{"formula": "Sc10FeRu", "sg": "P-1", "xc": "PBEsol", "mean atomic volume [Å³ per atom]": 21}
{"formula": "Ni5Cu2Ga", "sg": "I4/mmm", "case": "neutral Ni vacancy (V_Ni) (next to 4 Ga and 8 Ni), 32-atom supercell", "xc": "N12", "DOS within ~0.4 eV of EF [states/eV per atom]": 1.114, "spin polarization around the Fermi energy [%]": -7.52, "net magnetic moment of the simulation cell (spin only) [Bohr magnetons]": 1.437, "maximum site-projected spin moment [Bohr magnetons]": 0.139}
{"formula": "CuZn2Al (100)", "sg": "I4/mmm", "case": "film thickness 5.6 Å", "xc": "r²SCAN+D4", "electron work function [eV]": 4.5}
{"formula": "AgCu2I2Br2", "sg": "Cmm2", "xc": "HSE06", "theoretical electronic band gap [eV]": 0.0}
{"formula": "TaPt3Se8", "sg": "P-3m1", "case": "neutral Se vacancy (site 4 of 4), 36-atom cell, from the pure elements", "xc": "rVV10", "defect formation energy [eV]": 1.5}
{"formula": "CsC2N5 (001)", "sg": "C2/c", "case": "film thickness 15.0 Å", "xc": "LDA", "remark": "doubtful: it includes the strain energy of another functional's geometry", "surface energy [J m⁻²]": 0.2}
{"formula": "Sc3In2Se6 (010)", "sg": "C2/m", "case": "film thickness 11.5 Å", "xc": "HSE06", "DOS within ~0.2 eV of EF [states/eV per atom]": 0.181}
{"formula": "YAgCuIn (110)", "sg": "F-43m", "case": "film thickness 9.5 Å", "xc": "r2SCAN", "electron work function [eV]": 3.8}